DFT results

PBEsol run on Ca2Al2O5 [Ima2], Pd substituting for Al (4-fold site), 1 in 8 finished: calculated largest E_g near the Fermi energy = 2.515 eV, calculated energy gap between occupied and unoccupied states = 0.000 eV
HSE06 run on ordered In₀.₄Ga₀.₄Al₀.₂As [I4̄m2, #119], substitutional Zn impurity at the In site, 1 in 6 (remark: doubtful: it includes the strain energy of another functional's geometry) finished: energy of substitution = 0.84 eV
r²SCAN+rVV10 run on FeGa₅ [I4/mcm, #140], substitutional Al impurity at the Fe site, 1 in 8 finished: DOS within ~0.4 eV of E_F = 0.393 states/eV per atom, spin polarisation in the vicinity of the Fermi level = -35.63 %, maximum local spin moment = 1.905 μB
r²SCAN-L run on MgWPd₆ [P4/mmm, #123], neutral Mg on the W site, 32-atom cell, from the pure elements (remark: doubtful: it includes the strain energy of another functional's geometry) finished: defect formation energy = -2.16 eV
r2SCAN run on FrAlGe(1 0 0) surface [P4/nmm, #129], 10.8 Å film (remark: doubtful: the average over energy may be far from the value at the Fermi level itself, and can even change the other way) finished: DOS within ~0.2 eV of E_F = 0.161 states/eV per atom
PBEsol+SOC run on LaCe₂Sn₃Bi₆ [C2/m, #12] (remark: doubtful: it includes the strain energy of another functional's geometry) finished: formation energy = -0.54 eV/atom
PBEsol run on SnSSe [R3m, #160], neutral vacancy on the Se sublattice (site 1 of 2), 24-atom cell, from the pure elements finished: defect formation energy = 1.12 eV
TASK run on MgNb₂S₄(0 0 1) surface [Pnnm, #58], 8.4 Å film finished: IP = 4.06 eV
N12-SX run on Al₂Se₅ [C2/m, #12], isolated sheet, 1 layer finished: calculated lowest direct bandgap = 2.591 eV
r²SCAN+SOC run on SrMg₂Rh [Cmcm, #63], substitutional In impurity at the Mg site, 1 in 16 finished: DOS within ~0.4 eV of E_F = 0.499 states/eV per atom
r²SCAN+rVV10 run on Ni₂SiO₄ spinel, substitutional C impurity at the Ni site, 1 in 16 finished: M_tot per cell = 30 μB, maximum local spin moment = 1.688 μB
HSE06 run on KMnCl₃ [P2₁/m, #11] (remark: not the ground state) finished: calculated electronic band gap = 4.96 eV
HSE06 run on TlSe-type In₀.₅Ga₀.₅Te(1 0 0) surface, 16.5 Å film (remark: doubtful: it includes the strain energy of another functional's geometry) finished: E_surf = 0.13 J m-2
PBEsol run on Heusler MnFe₂Al(1 1 0) surface [Fm3̄m, #225], 6.0 Å film (remark: not the ground state) finished: calculated electronic band gap = 0.00 eV
r²SCAN+rVV10 run on YHfCoAs₂(101̄0) surface [P6₃mc, #186], 10.4 Å film (remark: doubtful) finished: electron work function = 3.54 eV
PBEsol run on CsAuS₂ [P4/mbm, #127] finished: average electron effective mass = 0.58 mₑ
r2SCAN run on Ni3Cu7 [C2/m], (100) surface, 12.4 Å film finished: DOS within ~0.2 eV of E_F = 0.633 states/eV per atom
optPBE-vdW run on Zr₈Cr₃Pt [C222, #21] (remark: doubtful: it includes the strain energy of another functional's geometry) finished: formation energy = -0.06 eV/atom
r²SCAN+rVV10 run on CrGaSe₃ [P2₁/m, #11], isolated sheet, 2 layers finished: IP = 5.76 eV
OFR2 run on LaV₂Si₂C [P4/mmm, #123], substitutional Ge impurity at the Si site, 1 in 8 finished: DOS within ~0.4 eV of E_F = 0.652 states/eV per atom
PET-OMat-S (machine-learned potential) run on Zr₃GeO₈ [I4̄2m, #121], substitutional Ti impurity at the Zr site (8-fold site), 1 in 12 finished: energy of substitution = 2.39 eV
HISS run on KNa2ScI6 [R3], neutral I vacancy (site 1 of 2), 30-atom cell (remark: doubtful: the run may have ended in a false, metastable or unconverged electronic or spin state) finished: calculated largest E_g near the Fermi energy = 2.938 eV, calculated energy gap between occupied and unoccupied states = 0.000 eV, maximum local spin moment = 0.582 μB
r2SCAN run on Zr5TaSb2 [C2/c], As substituting for Sb, 1 in 8 finished: a = 12.53 Å, b = 11.19 Å, length of lattice vector c = 5.647 Å, average distance from the impurity site to the 10 nearest atoms = 3.043 Å, atomic volume change ΔΩ/Ω_0 = -1.114 %
LDA run on KMg₂Cd₂As₃(112̄0) surface [R3̄m, #166], 8.8 Å film finished: calculated electronic band gap = 0.88 eV